DFT results

formula	symmetry	case	method	remark	result	observed
Li₂GaGeO₃N	Ama2	-	HSE06	-	magnetic moment 0.0 μB per atom	-
half-Heusler MgPtSn	-	-	r²SCAN	-	G 36 GPa; modulus of elasticity in tension 96 GPa	-
CuZn₄O₅	I4̄	-	r2SCAN+U	the magnetic order is undecided	maximum local magnetic moment 0.69 μ_B; Js 0.10 T; ferromagnetic stabilization energy relative to the lowest competing magnetic order 0.0 meV per magnetic atom	-
HfBe₂	P6/mmm	-	r²SCAN	-	bulk modulus 131 GPa	-
2H-cuprous aluminate	-	-	Slack's formula on r2SCAN's elastic constants	-	lattice thermal conductivity at 300 K from the Slack model 13.4 W/(m·K)	CuAlO2 (delafossite, R-3m): thermal conductivity = 3.5 W/(m K) (298 K)
MgGa₂SiP₄	I4̄2m	-	r²SCAN	-	formation energy from the elements -0.5 eV/atom	-
BaBe₃O₄	P6₃22	-	r²SCAN	-	magnetic moment 0.0 μB per atom	-
Fe₂Ga	P6₂22	-	r²SCAN	-	ρ_calc 8.01 g/cc; energy relative to the most stable decomposition products 38 meV/atom; cohesion energy 4.14 eV/atom; total DOS at the Fermi energy 0.29 per eV per atom	-
MgZn₄InAlO₈	R3m	-	r²SCAN	-	magnetic moment 0.0 μB per atom	-
Re₈OsPt	P3̄m1	-	r²SCAN	-	magnetic moment 0.0 μB per atom	-
Li₄Au₂Te₃	P3̄m1	-	Meep, on r2SCAN+D4 with the gap of HSE06	-	ER of the wire-grid polarizer (WGP) at 248 nm 43.3 dB; optical transmission through the wire-grid polarizer (WGP) at 248 nm 40 %	-
SnO2	C2/m	temperature: 300	Boltzmann equation in PET-MAD, on a structure that the potential relaxed and DFT didn't	-	coherence fraction κC/κL at 300 K (MLIP, BTE) 1.00 %; four-phonon scattering fraction for heat-carrying phonons at 300 K (BTE, MLIP) 5.0 %; MFP below which phonons contribute 50% of κ_lat at 300 K (ML potential, BTE) 73.4 nm; lattice contribution to the a-axis thermal conductivity at 300 K (MLFF + BTE) 16.04 W/(m·K); κph,b (300 K, MLIP + BTE) 41.51 W/(m·K); lattice contribution to the c-axis thermal conductivity at 300 K from Boltzmann transport theory with a machine learning potential (MLP) 17.71 W/(m·K)	SnO2 (rutile, P42/mnm): thermal conductivity = 55 W/(m K) (in the basal plane); SnO2 (tetragonal, P42/mnm): thermal conductivity = 51.4 W/(m K) (single crystal, along c, 298 K, laser flash)
CuAl2-type iron digermanide	-	-	r2SCAN+DMFT at 600 K with a fixed double counting	-	resistivity change with the assumed scattering rate scaled by 0.1 41 %; paramagnetic DMFT electronic thermal conductivity at 600 K 19.5 W/(m·K)	-
Mg₂SbN	P2/m	-	r2SCAN, from the Fermi surface	-	mean plasma frequency 6.13 eV	-
Ir5Si3	R-3m	-	anisotropic Eliashberg theory in r2SCAN	-	Tc within anisotropic Migdal-Eliashberg theory at the r2SCAN level 0.0 K	-
BaCu₂TiTe₄	P3₁21	-	r²SCAN	-	mean atomic volume 31 Å³ per atom	-